## Cs3OBr (space group Pm-3m)
r²SCAN results
mass per unit volume: 4.26 g/cm³
decomposition energy ΔE_d (compound minus competing phases): 73 meV per atom
atomization energy per atom: 2.69 eV atom⁻¹

## ordered Hf0.75Ti0.25N (space group R-3m)
r²SCAN results
mass per unit volume: 11.95 g/cm³
decomposition energy ΔE_d (compound minus competing phases): 43 meV per atom
atomization energy per atom: 7.25 eV atom⁻¹
DOS(E_F): 0.32 per eV per atom

## L12 MnZn3 (space group Pm-3m)
r²SCAN results
mass per unit volume: 7.54 g/cm³
decomposition energy ΔE_d (compound minus competing phases): -20 meV per atom
atomization energy per atom: 2.01 eV atom⁻¹
DOS(E_F): 0.37 per eV per atom

## Fe2Pt (space group Fd-3m)
r²SCAN results
mass per unit volume: 13.10 g/cm³
decomposition energy ΔE_d (compound minus competing phases): 90 meV per atom
atomization energy per atom: 5.17 eV atom⁻¹
DOS(E_F): 0.47 per eV per atom

## YCo2Si (space group Cmcm)
r²SCAN results
mass per unit volume: 6.32 g/cm³
decomposition energy ΔE_d (compound minus competing phases): 24 meV per atom
atomization energy per atom: 5.08 eV atom⁻¹
DOS(E_F): 0.46 per eV per atom

## Pb4TiO6 (space group Cc)
r²SCAN+rVV10 results
mass per unit volume: 8.01 g/cm³
decomposition energy ΔE_d (compound minus competing phases): 118 meV per atom
atomization energy per atom: 4.89 eV atom⁻¹

## SrCr2O7 (space group P4_2/nmc)
r²SCAN+U results
mass per unit volume: 3.38 g/cm³
decomposition energy ΔE_d (compound minus competing phases): 9 meV per atom

## KAgSe (space group P4/nmm)
r²SCAN+rVV10 results
mass per unit volume: 4.93 g/cm³
decomposition energy ΔE_d (compound minus competing phases): 8 meV per atom
atomization energy per atom: 3.06 eV atom⁻¹
experimental value: density = 4.84 g/cm³ (PbFCl type, X-ray density, X-ray diffraction)